CoSi (P213), Ta(Co) defect by RPBE (remark: it's magnetic in only some functionals) -> local magnetic moment of the Ta defect atom along the cell's 0.00 μB